First-principles data

| crystal | space group | functional | result |
|---|---|---|---|
| Cl₅K₂NOs | I4mm, #107 | PBE | ΔEf -1.02 eV/atom |
| Ba₂MnO₆Re | R-3m, #166 | PBE+U | theoretical band gap 0.00 eV |
| AlMg₃Yb₄ | Im-3m, #229 | r2SCAN | ΔEf -0.16 eV/atom |
| Al₂BPrRu₂ | P4/mmm, #123 | PBE | ρ 6.77 g/cm3; E_compound − E_competing phases -61 meV atom⁻¹; electronic DOS g(EF) 0.41 per eV per atom |